* hexagonal AlAsBN (P-6m2): PBE+D3(BJ) formation energy -0.2 eV per atom
* monoclinic S₄SiSn (P2/m): PBE0@PBE computed band gap 2.0 eV
* Zr3Cu2Zn (Fd-3m), at 9 GPa: rSCAN density of states within about 0.4 eV of the Fermi level 0.916 states/eV per atom
* BN (P63/mmc), started as NiAs type: GW (G0W0 from PBE) computed band gap 1.9 eV; vs experiment: BN (hexagonal, P63/mmc): band gap = 5.97 eV (bulk)
* rhombohedral CdMgO₆Zn₄ (R3): DFT-LDA computed band gap 0.9 eV
* orthorhombic O₆Pb₂SnTi (Pmm2): DFT (PBEsol) formation energy -1.9 eV per atom
* tetragonal NbO₆Pb₂Ti (P4/mmm): DFT (PBEsol) volume 13 Å³ per atom
* orthorhombic AlB₃N₄ (Imm2), at p = 2 GPa: DFT (r2SCAN) electron effective mass 0.60 electron masses
* Cs2KInI6 (Fm-3m), -1.2% biaxial strain in the (001) plane: DFT (r2SCAN) (remark: doubtful) hole mass (harmonic mean over directions) 1.166 m_e
* rhombohedral La₄O₁₂Si₂Zr (R-3), ε_biax = -0.8% in the (0001) plane: DFT (r2SCAN) strain normal to the (0001) plane 0.621 %
* L11 CuPt (R-3m), ε_[0001] = -1%, uniaxial: DFT (PBE) lattice constant a 2.748 Å, lattice constant c 12.83 Å, density 15.37 g/cm³, mean distance to the nearest neighbour 2.662 Å, shortest distance from Cu to its first shell of neighbours 2.662 Å, longest distance from Cu to its first shell of neighbours 2.748 Å; vs experiment: unstrained CuPt (L1_1 (rhombohedral, ordered), R-3m): a = 2.7, c = 12.9 Å; unstrained CuPt (hongshiite, R-3m): density = 15.75 g/cm³
* rhombohedral Al₂GaInO₆ (R3), ε_biax = -3% in the (10-10) plane: LAK computed band gap 4.1 eV
* 4H-CSi, P63mc symmetry prior to optimization: DFT (PBE) (remark: doubtful: it includes the strain energy of another functional's geometry) energy relative to the R3m structure -0.16 meV/atom
* Al2B2N3As (Pmm2), at 8 GPa: DFT (PBEsol) (remark: doubtful: the gap is so narrow that the bands may be inverted) electron effective mass 0.12 electron masses
* monoclinic NiPdSi₂ (P2₁): DFT (PBEsol) lattice constant a 4.498 Å, lattice constant b 4.825 Å, lattice constant c 4.663 Å, density 7.268 g/cm³, mean distance to the nearest neighbour 2.399 Å, β of the conventional cell 92.43 °
* monoclinic CoPdSi₂ (P2₁), ε_biax = -1.5% in the (001) plane: DFT (PBE) density of states within about 0.2 eV of the Fermi level 0.413 states/eV per atom
* Mn2FeNi (P4/mmm): DFT (PBE) volume 12 Å³ per atom
* orthorhombic C₄MoNbW₂ (Pmm2), lattice fixed to that of CrW₂NbC₄: DFT (PBEsol) mean distance to the nearest neighbour 2.149 Å, mean distance from the Mo site to its 6 nearest neighbours 2.162 Å
* monoclinic Al₃O₆Y (C2/m), ε_biax = -1.5% in the (001) plane: DFT (PBE) lattice constant a 10.62 Å, lattice constant b 3.236 Å, lattice constant c 6.974 Å, density 3.857 g/cm³, mean distance to the nearest neighbour 1.834 Å, shortest distance from Y to its first shell of neighbours 2.220 Å
* CaO, +3% equibiaxial strain in (001), other strain components zero: DFT (PBE) energy relative to the unstrained cell 17.53 meV/atom, mean in-plane stress, positive in tension 6.358 GPa
* orthorhombic NbSi₆Ta₂ (C222): DFT (PBEsol) longest distance from Ta to its first shell of neighbours 2.814 Å
* trigonal Cu₂Pt (P-3m1): DFT (PBE) formation energy -0.1 eV per atom
* moganite (O₂Si) (C2/c), [001] axis strained by +2%, remaining dimensions unchanged: non-SCC DFTB (tight binding) energy relative to the unstrained cell 0.854 meV/atom, uniaxial stress, positive in tension 1.063 GPa
* tetragonal BaF₄Pb (P4/nmm): PBE+D3(BJ) (remark: doubtful) hole mass (harmonic mean over directions) 4.059 m_e